compound; functional; spacing [Å]
La(111) on Ta-ended TaN(10−11) (tungsten carbide structure); r²SCAN+rVV10; 2.40
rock salt-structured NaF(110) covered by Ni(111); r²SCAN+rVV10; 2.30
Ni(001) on BaF2(111) (fluorite structure); r²SCAN+rVV10; 2.09
Ni(111) on SrMoO4(001) (scheelite structure); r²SCAN+rVV10; 1.66
anti-rutile-structured Ti2N(111) covered by Au(001); r²SCAN+rVV10; 2.11
wurtzite-structured AlN(11−20) covered by Os(0001); r²SCAN+rVV10; 2.11
TiO2-terminated cubic perovskite-structured SrTiO3(001) covered by In(101); r²SCAN+rVV10; 2.55
zircon-structured ZrSiO4(100) covered by TiN(001); r²SCAN+rVV10; 2.06